Simulation summary

Within r2SCAN meta-GGA, a Ga atom (bonded to 4 O; 3.48 Å from the defect) at interstitial H (charge -1; as H on metal; nearest metals In at 1.9 Å, In at 2.2 Å, Ga at 2.6 Å, Ga at 2.6 Å and Zn at 2.8 Å) in amorphous InGaZnO4 (remark: not checked against measurements; a learned potential made the glass; usually not the lowest form at this charge; without the cell's charged background, about 0.2 eV higher per unit of positive charge; with the core hole its sign may differ) is found to have an initial-state Ga 1s core-level binding energy shift relative to the Ga average in the defect-free film of 0.14 eV and a defect-induced initial-state shift in the Ga 1s binding energy of the same atom of 0.01 eV.